Task: estimate the ωB97X-D3(BJ) result for gaseous Ti(NCO)(NMe2)3 (name: tris(dimethylamido)(isocyanato)titanium).
Answer: ZPVE 7.094 eV

Q: What does ωB97X-D3(BJ) give for gaseous Ni(OH)(dmap) (name: (1-dimethylamino-2-propoxo)(hydroxo)nickel)?
A: The ZPVE is 5.109 eV.